TiP2S6 [#43], Ti_i^{0} center, 36-atom supercell, elemental reference states by PBEsol => ΔEf -0.62 eV
Sn2PtSSe5 [#156], I_S center, 1 in every 4 substituted by optB88-vdW => substitutional energy 0.32 eV
CoNiSi4 (cobalt nickel silicide) [#12], (001) surface plane, thickness t = 19.3 Å by PBEsol => work function φ 5.08 eV
ordered KI0.75Cl0.25 [#229] by PBE0 => computed band gap 5.36 eV
ordered W0.5Mo0.5 [#47], (001) surface plane, thickness t = 6.7 Å by PBE => work function φ 4.75 eV
hcp Ru [#194] by PBE => DOS within ~0.2 eV of EF 0.796 states/eV per atom, avg. Fermi velocity vF 6.571 10⁵ m/s
Ti-Re-Fe-Co compound TiReFeCo [#99] by LDA => a 2.944 Å, unit-cell parameter c 5.651 Å, mass density 11.83 g/cc, average nearest-neighbor distance ⟨dNN⟩ 2.448 Å, min. internuclear distance 2.434 Å
MoReS4 [Pm], sheet, 1 layer by r2SCAN+D3(BJ) => ΔEf -0.65 eV per atom
GeNiSi [#216], (110) surface plane, thickness t = 5.9 Å by PBEsol => work function φ 4.90 eV
Sb6STe8 [#12], two-dimensional crystal, number of layers: 1 by LDA => VBM depth below vacuum 5.01 eV
ordered Hf0.8Zr0.2Se2 [#12], two-dimensional crystal, number of layers: 1 by LDA => hole conductivity effective mass (directional harmonic mean) 0.153 m₀
ZnGeN2 [R3m], (11-20) surface, 6.4 Å film by SevenNet-l3i5+D3(BJ) (machine-learned potential) => surface energy σ 1.53 J/m2
Ga7AlSb2PAs5 [Pm] by PET-MAD-S 1.6 (machine-learned potential) => cell volume per atom 23.9 A^3/atom
ordered MoS1.5Se0.5 [#12], two-dimensional crystal, number of layers: 1 by PBE0@PBE => computed smallest valence-to-conduction band gap at the same k-point 2.908 eV
HfWO4 (hafnium tungsten oxide) [#4] by PBEsol (remark: doubtful) => arithmetic mean of the Voigt and Reuss shear moduli 103.0 GPa, modulus of elasticity (Hill average) 272.6 GPa, Poisson's ratio νH in the Hill approximation 0.324, polycrystalline P-wave velocity 6.000 km/s, aggregate shear-wave velocity VS 3.064 km/s, Debye temperature (elastic) 463.0 K
ordered NaTa0.5Nb0.5O3 [#146] by r2SCAN => cell volume per atom 11.9 A^3/atom